DFT results

[r2SCAN] W3Ti2N5 (C2/m, no. 12), dilute O impurity: solution energy of O on the N site = -3.22 eV, enthalpy of solution of O substituting for N at the solubility limit = 0.30 eV, O_N defect relaxation volume ΔV_rel = 0.2 Å³
[revTPSS] Al2Pd7IrCa2 (Pmmm, no. 47): theoretical density = 9.43 g/cm³, density of states at the Fermi energy = 0.77 per eV per atom
[HSE06+D3] Zn3Cs4As2S2 (Pccm, no. 49): calculated min. direct gap = 0.20 eV, calculated band-gap energy (incl. SOC) = 0.13 eV, theoretical density = 5.09 g/cm³, ΔE vs. competing phases = 34 meV per atom
[r2SCAN] Ti2Pr2O5S2 (I4/mmm, no. 139): cell volume per atom = 16 Å3/atom
[band alignment (HSE06, as a correction to r2SCAN+rVV10)] Ga8BiAs7 (F-43m), (110) surface: HER driving force of conduction-band electrons at pH 7 from HSE06 = -0.23 eV, band-edge overpotential for oxygen evolution χ(O₂) at pH 7 (HSE06) = -0.36 eV, minimum HSE06 band-edge margin of the lowest-energy surface for straddling the water redox potentials at neutral pH = -0.36 eV
[r2SCAN+rVV10] SiC2H3F3 (Pma2): formation energy from the elements = -1.5 eV per atom
[r2SCAN] Ti3Mn2O8 (P4332, no. 212), (100)-oriented surface: γ_surf = 1.0 J/m2
[r2SCAN] ScTa2N2 (R-3m), (0001) surface: electron work function = 3.7 eV
[HSE06] lithium scandate (LiScO2) (I41/amd, no. 141): formation energy from the elements = -3.1 eV per atom
[r2SCAN] ReMo4Nb7O32 (P1, no. 1), (010)-oriented surface: γ_surf = 0.5 J/m2
[r2SCAN+rVV10] NaCl-type rubidium bromide: elongation of the equilibrium crystal shape = 1, ECS flatness = 1, weighted surface energy of the Wulff shape = 0.17 J/m2, formation energy of a 5 nm nanoparticle = -1.918 eV per atom
[r2SCAN+rVV10] OsRuTe4 (P21212, no. 18): theoretical density = 9.68 g/cm³, ΔE vs. competing phases = 0 meV per atom, E_coh per atom = 4.50 eV per atom